Computed values

Compound & Space group & System & Functional & Remark & Result \\
\hline
rhombohedral Cu3Rh2Mo3 & R32, #155 & - & HISS & - & volume per atom 13.7 A^3/atom \\
orthorhombic SiS2 & Ibam, #72 & biaxial ε∥ = -4.5%, (010) plane & HSE06+D3 & - & strong-absorption edge at α = 10 × 10⁴ cm⁻¹ 5.193 eV; reflectivity at 589 nm 12.10 %; n(589 nm) 2.067; optical extinction coefficient at a wavelength of 589 nm 0.000; n(193 nm) 2.791; optical extinction coefficient at a wavelength of 193 nm 0.324 \\
orthorhombic Sc2S3 & Fddd, #70 & biaxial ε∥ = +1.2%, (001) plane & HSE06 hybrid DFT & - & volume per atom 21.7 A^3/atom \\
RuPtAl2 & P4/mmm & - & DFT (PBEsol) & without LO-TO splitting & highest phonon wavenumber at q = 0 (without LO–TO splitting) 340 cm^-1 \\